Simulation summary

Q: What does revTPSS give for SrBa₂Si₃O₉ in R-3m (remark: doubtful: it includes the strain energy of another functional's geometry)?
A: The energy relative to the composition-weighted average of BaSiO₃ and SrSiO₃ in their R-3m forms is 10.56 meV/atom.